Computed values

compound & symmetry & system & functional & result \\
\hline
rhombohedral Ru2CoAl4 & R-3m & -1% uniaxial strain along [11-20] & PBEsol & lowest optical phonon at the zone centre (negative if imaginary) 105.9 cm⁻¹ \\
monoclinic Sr2CaPbS4 & P2/m & - & GLLB-SC & mean electron mass 0.43 m_e \\
Ca4AsSeSCl & I-4m2 & - & r²SCAN+D3(BJ)-ATM & static permittivity 11.6 \\
tetragonal BaTiN2 & I-42d & at 5 GPa & r²SCAN & volume 16.3 Å³/atom \\